Calculated properties

ordered Mg2Cd0.5Hg0.5SnSe4 in Pm, #6 was studied in HSE12, where its calculated band gap equals 1.98 eV. Within TASK, Pb3SnSe3Te in Amm2, #38 (-3% biaxial strain in the (001) plane, other dimensions held) is found to have a calculated band gap of 0.20 eV.